With PBEsol, we obtain for BaSrIrBiO6 (P1, no. 1) an average distance from Sr to its 12 nearest neighbors of 2.972 Å. Calculations on IrCo (I41/amd) with rVV10 yield a magnetic moment per atom of 0.3 μB/atom. With HISS, we obtain for CoRhF6 (R-3, no. 148) a magnetic moment per atom of 0.5 μB/atom. Calculations on the K2HF (10-10) surface (R-3m, no. 166) (t_film = 6.7 Å) with r2SCAN yield an E_vac − E_CBM of 1.0 eV. With r2SCAN+SOC, we obtain for a neutral vacant vanadium site (Va_V) (next to 4 C and 2 N) in Hf2V2C3N (Pmmm, no. 47) (relative to the pure elements, supercell of 32 atoms) a defect formation energy of 3.4 eV. With HSE06, we obtain for the In2Se5 (100) surface (I4/m, no. 87) (t_film = 10.9 Å) (remark: doubtful: it includes the strain energy of another functional's geometry) a γ_surf of 0.1 J m⁻². Calculations on a Ga atom occupying a Si lattice site (Ga_Si) in WCoGe2Si2 (P4/mmm, no. 123) (25% Ga substitution) with HSE06 yield a near-Fermi-level density of states (DOS, window half-width ≈ 0.4 eV) of 0.154 states/eV per atom. Calculations on Ag4Au2Cu (Immm, no. 71) with r2SCAN yield a crystal density of 12.71 g/cm3, an average nearest-neighbour interatomic distance of 2.774 Å, a cell length a of 2.885 Å, a b-axis length of 4.017 Å, a lattice parameter c of 20.04 Å and an average distance from Ag to its 12 nearest neighbors of 2.867 Å.